[PET-OMat-S (machine-learned potential)] Ni2AuSn [No. 139]: cell volume per atom = 14.8 Å3/atom
[PBEsol] Mn2ZnGa [Fm-3m]: cell volume per atom = 12.5 Å3/atom
[r2SCAN] Sc3Au2Zn4 [No. 12]: cell volume per atom = 17.6 Å3/atom
[r2SCAN] IrGaO4 [No. 109]: cell volume per atom = 10.3 Å3/atom